First-principles data

Ca₂TeF₂ (I4/mmm, tetragonal), at a temperature of 600 K; r2SCAN; median mean free path of heat-carrying phonons 3.5 nm; median phonon group velocity (heat-carrying modes) 2.6 km s⁻¹; median phonon lifetime (heat-carrying modes) 1.6 ps